Calculated properties

formula	symmetry	system	method	remark	result
HfZrTa<sub>2</sub>N<sub>4</sub>	No. 160	on the lattice of HfZrV2N4	N12	-	average DOS within approximately ±0.2 eV of the Fermi level 0.344 states/eV per atom
La5CoSn	P4/mmm	-1.2% biaxial strain in the (001) plane	DFT (LDA)	-	average DOS within approximately ±0.2 eV of the Fermi level 1.193 states/eV per atom; mean in-plane stress σ<sub>∥</sub> (positive = tensile) -0.979 GPa
WNi7	P-6m2	-	PBEsol+SOC	-	average DOS within approximately ±0.2 eV of the Fermi level 1.044 states/eV per atom
In<sub>3</sub>Al<sub>2</sub>N<sub>4</sub>Sb	No. 160	-	DFT (LDA)	-	average DOS within approximately ±0.2 eV of the Fermi level 0.164 states/eV per atom
CaAu<sub>4</sub>In<sub>2</sub>	No. 139	-	TASK	-	average DOS within approximately ±0.2 eV of the Fermi level 0.237 states/eV per atom
Al<sub>4</sub>Ni<sub>3</sub>Ag	No. 115	+1.6% uniaxial strain along [001], other dimensions held	DFT-HSE06	-	average DOS within approximately ±0.2 eV of the Fermi level 0.226 states/eV per atom
MoCo<sub>3</sub>	No. 123	-	DFT-r2SCAN	-	average DOS within approximately ±0.2 eV of the Fermi level 0.809 states/eV per atom; spin polarisation of the electronic states near the Fermi level -31.23 %; maximum site-projected spin moment 1.911 Bohr magnetons
Sc<sub>4</sub>Li<sub>3</sub>Zn	No. 123	on the lattice of Sc4Pd3Zn	DFT-r2SCAN	-	average DOS within approximately ±0.2 eV of the Fermi level 1.087 states/eV per atom
Sc<sub>5</sub>SiS<sub>4</sub>	No. 87	-	DFT-r2SCAN	-	average DOS within approximately ±0.2 eV of the Fermi level 0.425 states/eV per atom
L12 Pt<sub>3</sub>Ag	-	-1% uniaxial strain along [110]	SCAN	doubtful	average DOS within approximately ±0.2 eV of the Fermi level 0.854 states/eV per atom
CuBi	No. 51	-	r2SCAN+D3(BJ)	-	average DOS within approximately ±0.2 eV of the Fermi level 0.306 states/eV per atom
CoNi<sub>2</sub>Sn	No. 123	-	DFT-r2SCAN	-	average DOS within approximately ±0.2 eV of the Fermi level 0.497 states/eV per atom; mean Fermi velocity ⟨v<sub>F</sub>⟩ 2.589 10⁵ m/s; spin polarisation of the electronic states near the Fermi level -48.66 %; maximum site-projected spin moment 1.071 Bohr magnetons